- InCuPtMg (F-43m, no. 216): HSEsol density of states within about 0.2 eV of the Fermi level 0.246 states/eV per atom, mean Fermi velocity 13.48 10⁵ m/s
- ZnCd2MgSe4 (P-42m, no. 111), neutral magnesium vacancy defect, 32 atoms per supercell: DFT-LDA (remark: doubtful) net spin moment of the cell 0.001 μB
- MnNbLaGe2(100) (I-4m2, no. 119), slab thickness = 4.0 Å: HSE06 hybrid DFT net moment 0.20 μB per atom
- RuPd2NiGe2 (P42/nmc), (001) surface, 12.7 Å film: HSE06 hybrid DFT (remark: doubtful: it includes the strain energy of another functional's geometry) surface energy 1.29 J/m²
- Zn2ZrF8 (C2/m): r2SCAN meta-GGA mean electron mass 0.87 electron masses
- FrSrF3 (Pm-3m), neutral Kr interstitial, 35-atom cell, from the pure elements: DFT (PBEsol) defect formation energy 1.79 eV
- Ge3Si(110) (P2_1/m, no. 11), 10.1 Å film with H-terminated surfaces: DFT (PBEsol) ionization potential 4.55 eV
- NiCoRu2(11-20) (P-6m2, no. 187), slab thickness = 3.9 Å: PET-OMat-S (machine-learned potential) surface energy 2.67 J/m²
- In2Ti6O(10-10) (P-3m1, no. 164), slab thickness = 20.3 Å: HSE06 hybrid DFT (remark: doubtful: it includes the strain energy of another functional's geometry) surface energy 1.79 J/m²
- VHfS2Se2 (Pm, no. 6), free-standing 2D crystal, 1L nanosheet: rVV10 density of states within about 0.2 eV of the Fermi level 0.431 states/eV per atom, spin polarisation near the Fermi level 80.81 %, largest spin moment on one atom 1.161 μB
- NbSn2S6 (R-3), neutral Sn interstitial, 36-atom cell, from the pure elements: r2SCAN+D3(BJ) defect formation energy -0.39 eV
- CaMgY2 (P4mm), Zr substituting for Ca, 1 in 8: PET-OMAD-S (machine-learned potential) substitution energy 0.78 eV
- Au3KCs2C6 (C2/m, no. 12): GAM volume 29.0 Å³ per atom
- Pt5Rh, (100)-cut slab, approximately 10 Å thick: DFT (PBEsol) work function 5.72 eV
- Mg2Cd2HgTe5 (Cm), I substituting for Te (next to 2 Hg and 2 Mg), 1 in 15: HSE06 hybrid DFT substitution energy 0.82 eV
- InCuO3(11-20) (R3m, no. 160), slab thickness = 5.1 Å: r2SCAN meta-GGA mean distance to the nearest neighbour 1.892 Å, distance between the film's outermost nuclei 3.525 Å, shortest distance between two atoms 1.791 Å
- CdSn5O6 (Pm): rev-vdW-DF2 volume 17.8 Å³ per atom
- Ni4MgO8 (R-3m, no. 166), substitutional nitrogen on the oxygen site (3-fold site), doped with 3.12% nitrogen: DFT (PBEsol) lattice constant a 5.638 Å, lattice constant c 14.60 Å, mean distance from the doped site to its 3 nearest neighbours 1.862 Å, change in volume per atom -0.227 %
- Ga6P4AsSb (Pm, no. 6), neutral antimony on the phosphorus site (site 1 of 4), 24-atom supercell, referenced to the pure elements: PET-MAD-S 1.6+D3(BJ) (machine-learned potential) defect formation energy 1.00 eV
- YAlC (Cmcm): DFT (PBEsol) density of states within about 0.2 eV of the Fermi level 0.136 states/eV per atom, shear modulus (Hill average) 76.21 GPa, Young's modulus (Hill average) 184.8 GPa, Poisson's ratio (Hill average) 0.213, longitudinal speed of sound in a polycrystal 6.861 km/s, transverse speed of sound in a polycrystal 4.144 km/s
- AlPt6Sc (P4/mmm, no. 123), neutral platinum on the aluminum site, 32-atom supercell, referenced to the pure elements: r2SCAN meta-GGA defect formation energy 3.53 eV
- Bi2Sc2Sb2Te9, neutral antimony on the tellurium site (site 8 of 9) in a sheet, 30-atom supercell, referenced to the pure elements: PET-MAD-S 1.6 (machine-learned potential) defect formation energy 0.70 eV
- VTi3, (110)-cut slab, thickness ≈ 11 Å, Hf substituted for the outermost Ti: DFT (PBEsol) (remark: doubtful: the average over energy may be far from the value at the Fermi level itself, and can even change the other way) density of states within about 0.2 eV of the Fermi level 1.333 states/eV per atom
- Tl2CaO4 (Cmcm, no. 63), substitutional barium on the calcium site, 1-in-6 replacement: r2SCAN+SOC (remark: doubtful: it includes the strain energy of another functional's geometry) substitution energy 0.89 eV
- PdGeS3, substitutional iron on the palladium site in a sheet, 1-in-4 replacement: r2SCAN meta-GGA (remark: doubtful) electron affinity 4.90 eV
- Zn9Hf2Sc (C2/m, no. 12): r2SCAN meta-GGA shortest distance between two atoms 2.524 Å
- Pd2SeS3 (Pc, no. 7), free-standing 2D crystal, number of layers: 3: r2SCAN+rVV10 mean distance to the nearest neighbour 2.222 Å, height between the outermost atoms 20.55 Å, mean spacing of the layers 7.627 Å
- Ag5Sn (Cmmm), (010) surface, 6.0 Å film: r2SCAN meta-GGA mean distance to the nearest neighbour 2.902 Å, distance between the film's outermost nuclei 3.933 Å, shortest distance between two atoms 2.902 Å
- Hf2PtS3Se3 (Cm), sheet, 1 layer: r2SCAN+rVV10 ionization potential 5.96 eV
- ZnRh5W4(101) (P4/mmm, no. 123), slab thickness = 5.4 Å: r2SCAN+SOC work function 4.29 eV
- Mg3S2Se (Immm, no. 71): PBEsol+D3(BJ) computed widest gap near the Fermi level 2.220 eV, computed gap between filled and empty levels 2.220 eV
- Zn5MgSe2Te4 (P3m1, no. 156), neutral selenium vacancy defect (site 2 of 2), 36-atom supercell, referenced to the pure elements: r2SCAN meta-GGA defect formation energy 3.58 eV